In the lab, LiHS (phase not stated) shows a formation enthalpy of -60.1 kcal/mol, or -0.869 eV/atom (298 K). At the PBE level, lithium hydrogen sulfide (Pmc21) shows a formation energy of -0.78 eV atom⁻¹.